LAK on r2SCAN geometries predicts that an In atom (bonded to 6 O; to 5 O without the defect; 3.20 Å from the defect) at interstitial H (charge -1; as a hydroxyl; nearest metals Ga at 2.3 Å, Ga at 2.4 Å, Ga at 3.0 Å, Ga at 3.0 Å and Ga at 3.1 Å) in amorphous InGaZnO4 of low density (5.53 g/cm³) (remark: such values missed their lab check, which had only other elements; a learned potential made the glass; metals trap two of the electrons, and in HSE06 such forms are almost never as stable as charge +1; includes a lasting rearrangement of the glass) has a ¹¹⁵In quadrupolar coupling constant C_Q of 174 MHz.